DFT results

PdCo3 (Cmmm, #65); EAM (force field); volume: 12.3 Å³/atom
RuPt (P4/mmm, #123), -0.8% biaxial strain in the (001) plane; r2SCAN meta-GGA; density of states N(E) averaged over approximately E_F ± 0.2 eV: 1.311 states/eV per atom; average Fermi velocity: 4.949 10⁵ m/s; ΔE vs. the undeformed cell: 2.638 meV per atom; ⟨σ_∥⟩ (tension positive): -3.644 GPa
NbWTe4, nanosheet, +3% biaxial strain in its plane; r2SCAN meta-GGA (remark: doubtful: the average over energy may be far from the value at the Fermi level itself, and can even change the other way); density of states N(E) averaged over approximately E_F ± 0.2 eV: 0.568 states/eV per atom
Al2GaSb2As (P3m1, #156); DFT (PBEsol); volume: 27.0 Å³/atom
Pt6GaPb (P4/mmm, #123), +0.5% biaxial strain in the (100) plane; r2SCAN meta-GGA; density of states N(E) averaged over approximately E_F ± 0.2 eV: 0.483 states/eV per atom; ΔE vs. the undeformed cell: 0.510 meV per atom; ⟨σ_∥⟩ (tension positive): 0.989 GPa
Ag2Ta2P3Cl3 (Amm2, #38); revPBE (remark: doubtful: it includes the strain energy of another functional's geometry); formation energy from the elements: -0.29 eV/atom
NaGe2N3 (Cmc2_1, #36), -1.5% uniaxial strain along [010]; r²SCAN+D3(BJ)-ATM; calculated band gap: 3.21 eV
CdCl2 (Fm-3m, #225); PET-OMAD-S+D3(BJ) (machine-learned potential); formation energy from the elements: -0.99 eV/atom; vs experiment: CdCl2 (C19, R-3m): formation enthalpy = -389 kJ/mol (298 K)
K2V2Sb2O7 (P-3m1, #164); r2SCAN meta-GGA; total magnetic moment per atom: 0.00 Bohr magnetons per atom
YSc2N3 (P-3m1); DFT (PBEsol); density of states N(E) averaged over approximately E_F ± 0.2 eV: 0.028 states/eV per atom; Voigt–Reuss–Hill shear modulus: 146.2 GPa; VRH-averaged elastic modulus E: 351.0 GPa; elastic stiffness constant C11: 385.7 GPa; elastic stiffness constant C12: 100.2 GPa; elastic stiffness constant C13: 96.13 GPa
TiSnS4, nanosheet; optB88-vdW (remark: doubtful: it includes the strain energy of another functional's geometry); formation energy from the elements: -0.93 eV/atom
NaLiTa2O6 (R3, #146); DFT (PBEsol); crystal density: 6.745 g/cm^3; average nearest-neighbor distance ⟨d_NN⟩: 1.986 Å; lattice parameter a: 5.284 Å; lattice parameter c: 14.90 Å
PbHfO3 (Pnma); DFT (PBE); relative total energy (Pm-3m phase taken as zero): -26.82 meV per atom
fluorite-type CoSi2 (Fm-3m, #225), -1.5% biaxial strain in the (001) plane; GFN1-xTB (tight binding); ΔE vs. the undeformed cell: 2.506 meV per atom; ⟨σ_∥⟩ (tension positive): -2.097 GPa
La4InSnSi4 (P4/m); DFT (PBE); crystal density: 5.855 g/cm^3; average nearest-neighbor distance ⟨d_NN⟩: 2.826 Å; lattice parameter a: 7.574 Å; lattice parameter c: 4.457 Å; average distance from the Si site to its first coordination shell: 2.385 Å
CaMgNH (I-4m2); WC; harmonic mean of the directional hole effective masses: 0.992 m_0